Calculations on V₃Cr₅ intermetallic (Im-3m, no. 229) with AM05 yield a N(E) within ~0.4 eV of EF of 0.787 states/eV per atom.

Calculations on Te_Sb (site 2 of 2) in In₃AlAs₂Sb₂ (P3m1, no. 156) (substitution level 1/8) with GGA-PBEsol (remark: doubtful) yield an energy of substitution of -0.05 eV.

Calculations on Ti₂IrCo₂PtAl₂ (P-4m2, no. 115) with r²SCAN yield a magnetic moment of 0.38 μB per atom.

With GGA-PBEsol, we obtain for a (100) slab of ScGeTe (roughly 10 angstroms thick, using the ordered phase's crystallographic axes, outermost tellurium atoms replaced by selenium) a mean NN distance of 2.697 Å, a vertical height h between the lowest and highest atoms of 7.868 Å and a distance from a substituted site to the nearest host atom in the film of 2.634 Å.

Calculations on a (110) slab of CaLaCuGa intermetallic (about 10 Å thick, with barium in place of the outermost calcium) with HSE yield a N(E) within ~0.2 eV of EF of 0.453 states/eV per atom.

With GGA-PBEsol, we obtain for the (110) face of LaYAgAl intermetallic (P4mm, no. 99) (5.0 Å thick) a workfunction of 3.02 eV.

Calculations on the (100) face of rubidium lithium zinc oxide RbLiZnO₂ (C2/m, no. 12) (14.3 Å thick) with GGA-PBEsol yield an electron affinity (EA) of 1.19 eV.

With r2SCAN+D3(BJ), we obtain for P_Se (site 4 of 4) in molybdenum rhenium selenide Mo₃ReSe₈ (Imm2, no. 44) (substitution level 1/16) an energy of substitution of -0.13 eV.